DFT results

Q: What does PBEsol give for O-site Br (Br_O) (2-fold site) in vanadyl molybdate in P4/n (1 in 20)?
A: The ΔE_sub is 2.43 eV.

Task: estimate the EAM (force field) result for the (11-20) surface of TiAuAl in P-6m2 (6.5 Å film).
Answer: surface energy per unit area 0.98 J/m^2

Task: estimate the r²SCAN result for Y-site Ca (CaY) in Y2RuNi in P4/mmm (1 in 16).
Answer: a 3.404 angstrom, lattice parameter c 6.675 angstrom, avg. dopant–NN distance (8 neighbors) 2.986 angstrom and relative change in volume per atom -0.075 %

Q: What does r2SCAN+rVV10 give for neutral antisite Ni on the Ga sublattice (NiGa) (4-fold site) in Y2Ni4Ga3Si in P-4m2 (30-atom cell)?
A: The density of states within about 0.4 eV of the Fermi energy is 0.629 states/eV per atom.